{"compound": "bare, unpassivated (110) In₀.₅Ga₀.₅As", "system": "Cl atom (bonded to Hf, and to Ga of the surface) of intact adsorbed HfCl4, coverage 0.69 per nm²", "method": "r2SCAN on r2SCAN+rVV10 geometries", "remark": "the alloy is an ordered stand-in", "Bader charge on Cl in the ground state [e]": -0.67, "Bader charge of Cl with the core hole (hole charge included) [e]": -0.01, "Bader electron gain ΔN of the adsorbate in response to core ionization (overestimates the transferred charge)": 0.26}
{"compound": "hydroxylated wurtzite ZnO(0001) (5.6 bridging OH/nm²)", "system": "Cl atom (bonded to Hf, and to Zn of the surface; one of 3 alike) of intact adsorbed HfCl4, coverage 0.92 per nm²", "method": "r2SCAN on r2SCAN+rVV10 geometries", "remark": "the slab has an unscreened polarization field; a bond of the surface opens", "Bader charge on Cl in the ground state [e]": -0.67, "Bader charge of Cl with the core hole (hole charge included) [e]": 0.03, "Bader electron gain ΔN of the adsorbate in response to core ionization (overestimates the transferred charge)": 0.20, "initial-state Cl 2p3/2 CLS range over like atoms (max − min) [eV]": 0.29}